DFT results

r2SCAN+rVV10 predicts that V$_{4}$ZrSe$_{10}$ (space group P$\bar{3}$m1, no. 164) has a mass per unit volume of 5.631 g/cm3, a mean NN distance of 2.538 Å, a unit-cell parameter a of 3.509 Å, a lattice parameter c of 29.99 Å and a mean distance between the vanadium site and the 6 closest atoms of 2.513 Å.